Calculations on the reaction [CH3S]* + Ru(EtCp)2 → EtCp* + [CH3S]Ru(EtCp) (Ru(EtCp)2 = bis(ethylcyclopentadienyl)ruthenium) at a full inhibitor layer of methanethiol (bound by MeSH → CH3S* + ½ H2; 6.3 per nm²) on bare (0001) face of ruthenium (slab cell with a surface area of 1.57 nm²) with r2SCAN+rVV10 (remark: not checked against measurements) yield a ΔE_rxn (separated reactants → separated products) of 3.49 eV.

Calculations on CFCO* dissociation into CF* and CO* on Rh(211) with r2SCAN+rVV10//rev-vdW-DF2 (remark: not checked against measurements; the slab's lower magnetic state isn't used) yield a ΔrE for separately adsorbed species of -0.97 eV.

Calculations on Mo(CH2CHCH2)4* dissociation into Mo(CH2CHCH2)3* and CH2CHCH2* on Mo(110) with rev-vdW-DF2 (remark: this method puts whole depositions too far uphill) yield a ΔrE for separately adsorbed species of -4.38 eV.

Calculations on the reaction O-SiMe2(NMe2)* + OH → O-SiMe(NMe2)(CH2)* + H2O (hydrogen abstraction by a radical; following O-H* + SiMe2(NMe2)2 → O-SiMe2(NMe2)* + HNMe2; the grafted Si is bonded to one O of the surface) on α-cristobalite SiO2(101) terminated by 4.9 non-geminal single silanol groups per nm² (lateral cell area of 1.63 nm²) with r2SCAN+rVV10 (remark: not checked against measurements) yield a ΔE_rxn from the separated reactants to the separated products of -0.75 eV, an energy change from separated reactants to products still adsorbed on the surface of -0.92 eV and a desorption energy of the gas-phase product of 0.17 eV.